Calculated properties

Task: estimate the RPBE on r2SCAN+rVV10 geometries result for one Re atom on free-standing monolayer 1H-MoS2 with two neighbouring S vacancies in the upper face (remark: the same calculation in r2SCAN+rVV10 missed its lab check).
Answer: energy of the penetration transition state referenced to the adatom on the pristine sheet -0.04 eV

Q: What does HSE06+rVV10 on r2SCAN+rVV10 geometries give for one Re atom on free-standing monolayer h-BN with a six-atom hole (one ring) whose 6 rim atoms each carry one H (remark: the same calculation in r2SCAN+rVV10 missed its lab check; a lower state that displaces an atom of the sheet isn't counted)?
A: The energy at the most stable site relative to an adatom on the pristine sheet is 0.07 eV.